Computed values

With r2SCAN+rVV10, we obtain for the band of the torsion of OH bonded to Si (one mode per cell) at the reacting site before the step Hf-O-H* + SiH(NMe2)3 → Hf-O-SiH(NMe2)2* + HNMe2 (earlier: HfCl4 binds at O-H and loses Cl as HCl, then H2O replaces the grafted group's Cl with OH, releasing HCl (three times)) on α-cristobalite SiO$_2$(101) slab bearing 4.9 single silanols (≡Si-OH) per square nanometer of surface (in-plane cell area of 1.6 nm²) (remark: not checked against measurements) an integrated IR absorption intensity per cell, polarised along the surface normal of 24 km/mol.